Simulation summary

| Formula | Space group | System | Functional | Surface energy [J/m2] |
|---|---|---|---|---|
| cesium rubidium oxide (Cs4Rb2O) | P21/m | (001) facet | r2SCAN meta-GGA | 0.05 |